{"compound": "SiGe:Be (F-43m, [Be] = 1.5×10²¹ cm⁻³, 6.25% of the Si sublattice)", "system": "ordered alloy, periodically repeated neutral dopants, lattice constants fixed at the undoped r2SCAN values, no SOC", "method": "TASK on r²SCAN geometries", "remark": "the same calculation in HSE06 missed its lab check", "optical m* (undoped host, RBA, same hole density p) [m₀]": 0.364, "unscreened ħω_p (undoped host, rigid bands, same hole concentration) [eV]": 3.33}
{"compound": "InAlP2 in space group P-4m2 doped to 3.4×10²⁰ cm⁻³ with Te on the P sublattice (1.56% of sites)", "system": "ordered alloy, periodically repeated neutral dopants, lattice constants fixed at the undoped r2SCAN values, no SOC", "method": "LAK on r²SCAN geometries", "remark": "the same calculation in HSE06 missed its lab check", "optical effective mass for the same electron doping modeled by a rigid Fermi-level shift in the undoped host [m₀]": 0.452, "unscreened Drude plasma frequency of the pure host with equivalent rigid-band electron doping [eV]": 1.02}
{"compound": "BAs:Ge (F-43m, [Ge] = 1.1×10²¹ cm⁻³, 3.12% of the As sublattice)", "system": "neutral dopants on a regular lattice, r2SCAN cell of the dopant-free crystal, SOC off", "method": "LAK on r²SCAN geometries", "remark": "the same calculation in HSE06 missed its lab check", "optical m* (undoped host, RBA, same hole density p) [m₀]": 0.357, "unscreened ħω_p (undoped host, rigid bands, same hole concentration) [eV]": 2.10}
{"compound": "AlAs (F-43m) with Si on 3.12% of the Al sites (6.8×10²⁰ cm⁻³)", "system": "periodic array of neutral dopants, at the undoped r2SCAN lattice, no spin-orbit coupling", "method": "LAK on r²SCAN geometries", "remark": "the same calculation in HSE06 missed its lab check", "optical effective mass for the same electron doping modeled by a rigid Fermi-level shift in the undoped host [m₀]": 0.432, "unscreened Drude plasma frequency of the pure host with equivalent rigid-band electron doping [eV]": 1.48}